the aqueous cleavage of the Si-Si bond of SiH(OH)-Si on an edge of a ten-atom cage cut from silicon and capped with H, as on a (100) face (a cluster model of silicon) by HF2⁻, 3 further explicit waters, etchant at 1 mol/L, associative path
functional: ωB97M-V/SMD//B3LYP-D4
remark: this method missed its lab check
Gibbs energy change ΔG for forming the prereaction complex from the separated reactants at 25 °C: 18.0 kJ mol⁻¹
Gibbs energy change at 25 °C on going from the separated reactants to transition state 1 (Si-F formation accompanied by 2 H transfers): 51.0 kJ mol⁻¹
Gibbs energy change from the separated reactants to the first intermediate (adduct) at 25 °C: 34.6 kJ mol⁻¹
Gibbs energy of the 2nd intermediate with respect to the infinitely separated reactants at 25 °C (bond ruptured, new group attached to the centre): 35.9 kJ mol⁻¹
ΔG‡ for H transfer via TS3 measured from the separated reactants at 25 °C: 49.3 kJ mol⁻¹
ΔGPC relative to isolated reactants (T = 25 °C): -90.3 kJ mol⁻¹

vapor-phase oxidative addition (OA) step RhCl3 + HCl → RhHCl4
functional: ωB97X-D3(BJ)
r(Cl-H) for the reacting bond of reactant 2: 1.28 Å
Cl-H Mayer BO (reacting bond, reactant 2): 0.99
Hirshfeld (stockholder) charge of chlorine in the second reactant: -0.13 e

clean (10-10) surface of GaN, reaction SiH4(g) → SiH3* + H* (dissociative adsorption; SiH3 goes to the N atom and H to the Ga atom) at two bonded surface atoms (bare Ga and bare N), 1.32 nm² cell
functional: r2SCAN+rVV10
product-state bond length of the newly formed Si–N bond: 1.73 Å
product-state bond length of the newly formed H–Ga bond: 1.55 Å

low-cristobalite SiO2(101) with 4.9 single silanol groups per square nanometre, reaction O-Hf(OMe)3* + H → O-Hf(OMe)2* + MeOH (ligand's removal by a hydrogen atom; following O-H* + Hf(OMe)4 → O-Hf(OMe)3* + MeOH; the grafted Hf is bonded to one O and one OH of the surface), 1.63 nm² cell
functional: r2SCAN+rVV10
zero-point energy correction to the activation energy from the adsorbed state: 0.02 eV
ΔE_ZPE of the TS with respect to the separated reactants: 0.10 eV
zero-point correction to E_ads before reaction: 0.08 eV
ZPE contribution to the overall reaction energy, with reactants and products both at infinite separation: 0.24 eV

amorphous InGaZnO4, O atom (neighbours Ga at 1.87 Å (which has 5 O), Zn at 1.91 Å (4 O), In at 2.10 Å (5 O); 2.56 Å from the defect) at interstitial H (charge -1; as H on metal; nearest metals Zn at 1.6 Å, In at 2.0 Å, Zn at 2.5 Å, Zn at 2.5 Å and Ga at 3.0 Å)
functional: LAK ΔSCF on r2SCAN geometries
remark: not checked against measurements; a learned potential made the glass; usually not the lowest form at this charge; without the cell's charged background, about 0.2 eV higher per unit of positive charge
oxygen 1s core-level binding energy minus its mean value in the film without defects: -0.47 eV

baddeleyite-type HfO2, interstitial Ti atom, net spin 0 μB at charge +4 and 1 μB at charge +3
functional: HSE
remark: such values missed their lab check
emission bandwidth at 0 K for electron capture by a center of charge +4: 0.50 eV

OH⁻-mediated Ge–O bond scission in the GeO2 model cluster GeCl(OH)2-OGeH3 in water, 3 further explicit waters, etchant at 1 mol/L, associative path
functional: ωB97M-V/SMD//B3LYP-D4
remark: this method missed its lab check
electronic energy of the post-reactive complex measured from the reactants at infinite separation: -124.1 kJ mol⁻¹

In2O3 (amorphous), reaction In-O + H2O → In-OH + H-O of one molecule with one In-O bond, at one 2.02 Å bond picked for a low transition state, with the attacked In bonded to 6 O, and the leaving O to 3 In at angles of 98° and 138° to the bond
functional: r2SCAN+rVV10
remark: this method missed its lab check on reaction energies; a learned potential made the glass; other bonds change too; the search is unsure in glasses with a metal; the attacked bond doesn't fully break
net reaction energy E_rxn (reference: molecule in vacuum and empty glass matrix, negative values favorable): -0.67 eV

the reaction SiH2(CH3)2* → SiH(CH3)2* + H* on Cu(111)
functional: harmonic transition-state theory on RPBE//rev-vdW-DF2
log₁₀(k_−1/s⁻¹), reverse step, per site with θ = 1 for each reacting adsorbate, T = 300 °C: 9.6
log10 of the fraction of gas-phase collisions with the surface that lead to reaction at 300 °C: -7.6

substrate-free film of 10 cation layers cut parallel to (11-20) from a wurtzite-type ZnO crystal (P63mc), with 1 × (O replaced by NH) on each face per 29 Å² cell
functional: PBEsol on r2SCAN+rVV10 geometries
remark: not checked against measurements; sensitive to the arrangement of H
magnitude of the vacuum-level offset between the two faces: 0.01 eV

amorphous indium gallium oxide with an atomic In:Ga ratio of 1:2, O atom (neighbours Ga at 1.80 Å (which has 4 O), Ga at 1.82 Å (3 O); 2.83 Å from the defect) at an O vacancy (charge +1; the missing O was bonded to 2 In and 2 Ga; nearest metals Ga at 1.7 Å, In at 2.0 Å, In at 2.4 Å, Ga at 2.5 Å and Ga at 3.4 Å)
functional: HSE06 on r2SCAN geometries
remark: a learned potential made the glass; this form is never the stable one in HSE06
atomic s spin population ρs in the PAW sphere: 0.003 electrons
p-orbital spin population in the atom's PAW sphere: 0.070 electrons

the gas-phase dissociation WF5(OiPr) → WF4(OiPr) + F
functional: ωB97M-V//ωB97X-D3(BJ)
remark: not checked against measurements
bond dissociation energy at 0 K: 4.86 eV

reaction (CH3)2NNH2* → N(CH3)2* + NH2* on Ru(0001) precovered with 1.9 (EtCp) per nm², 1.59 nm² cell
functional: RPBE//rev-vdW-DF2
remark: any barrier to entering the layer is left out
ETS relative to the gas-phase reactant: 0.77 eV

wurtzite-type CoO(0001) surface with a bridging OH coverage of 5.7 nm⁻² (model of the native oxide of Co), reaction Hf(OiPr)4 → Hf(OiPr)3* + OiPr* (Hf(OiPr)4 = tetraisopropoxohafnium), 1.40 nm² cell
functional: HSE06-D3(BJ)//r2SCAN+rVV10
remark: r2SCAN+rVV10 missed its lab check on barriers; the saddle may be that of another motion
saddle-point energy relative to the isolated reactants: -1.73 eV

P-doped Ge (Fd-3m, 3.12 at.% substitutional P, 1.4×10²¹ cm⁻³), periodic array of neutral dopants, at the undoped r2SCAN lattice, no spin-orbit coupling, conduction band edge taken at L
functional: r²SCAN
remark: the same calculation in HSE06 missed its lab check; the Fermi level is uncertain; the sampled k-points may miss some valleys
εF − εv: 0.941 eV
shift of the absorption edge to higher energy: 0.603 eV

a free-standing (110) film of 8 cation layers cut from monoclinic (P21/c) Hf0.5Zr0.5O2, Hf and Zr in alternate planes, with 1 H2O taken up on each face per 38 Å² cell
functional: LDA on r2SCAN+rVV10 geometries
remark: not checked against measurements; sensitive to the arrangement of H
magnitude of the vacuum-level offset between the two faces: 0.08 eV

CHCH(O)CHC* dissociation to CCHCH(C)O* + H* at the (111) surface of iridium
functional: RPBE//rev-vdW-DF2
activation energy from the adsorbed reactant: 0.63 eV

the gas-phase dissociative electron attachment e⁻ + Hf(NH2)4 → Hf(NH2)3⁻ + NH2
functional: PBE0-D3(BJ)//ωB97X-D3(BJ)
remark: not checked against measurements
Eth (thermochemical, 0 K): 4.26 eV

O-site F dopant in amorphous InGaZnO (In/Ga/Zn = 5/1/6), at an O site originally bonded to In at 2.03 Å, Zn at 2.05 Å, In at 2.09 Å, Zn at 2.44 Å
functional: HSE
remark: a learned potential made the glass; not checked against measurements; one site in one model; in a larger cell the conduction band may take its electrons
Ec − ε(+1/-1): -0.96 eV

P21/c Hf0.5Zr0.5O2 with 9.38% of the cations replaced by Mg, charge-balanced by O vacancies at 4.69% site concentration, stress-free, one quasi-random Zr15Hf14Mg3O61 cell
functional: r2SCAN+rVV10
direction-averaged clamped-strain static permittivity: 17.4
lowest principal clamped static permittivity ε^S: 15.3
intermediate principal value of the clamped static dielectric tensor: 18.1
greatest principal value of the static relative permittivity tensor at zero strain change: 18.8

In-Ga-Zn oxide (amorphous, 1:4:1 metal atomic ratio), O atom (neighbours Ga at 1.85 Å (which has 4 O), Zn at 1.93 Å (3 O), Ga at 2.01 Å (4 O); 2.54 Å from the defect) at an O vacancy holding one H (charge 0; as H on metal; the missing O was bonded to 2 Ga and 1 Zn; nearest metals Ga at 1.8 Å, Ga at 2.0 Å, Zn at 2.1 Å, Ga at 2.9 Å and Ga at 3.6 Å)
functional: HSE06 on r2SCAN geometries
remark: a learned potential made the glass; it may ionize in a larger cell; this form is never the stable one in HSE06
atomic s spin population ρs in the PAW sphere: 0.012 electrons
p-orbital spin population in the atom's PAW sphere: 0.030 electrons

Al (Fm-3m), vacancy-mediated jump of one Rh solute atom into an adjacent vacant Al site, 2.83 Å jump with fractional vector 0, 0.5, 0.5
functional: r²SCAN
remark: not checked against measurements
forward hop barrier: 1.44 eV

gaseous TiCpMe2, name: (cyclopentadienyl)dimethyltitanium
functional: ωB97X-D3(BJ)
net Hirshfeld charge on the Ti atom: 0.44 e
Hirshfeld (stockholder) charge of coordinated cyclopentadienyl: -0.01 e
Hirshfeld charge q(CH3) of each methyl ligand: -0.21 e
Hirshfeld spin population on the Ti atom: 0.94
Hirshfeld spin density on the cyclopentadienyl ligand: 0.06
Hirshfeld spin population of each methyl group bound to the central atom: 0

cyclo[CH2CH2CH2CH2CH2] adsorbed on Si-terminated ZrSi2(021) (axes c < a < b)
functional: optB88-vdW//rev-vdW-DF2
remark: the same calculation in rev-vdW-DF2 missed its lab check on binding energies
ΔG_ads (harmonic approximation, 200 °C, 10 Pa): 0.66 eV
ΔG_ads (harmonic approximation, 300 °C, 10 Pa): 0.89 eV
ΔG_ads (harmonic approximation, 400 °C, 10 Pa): 1.12 eV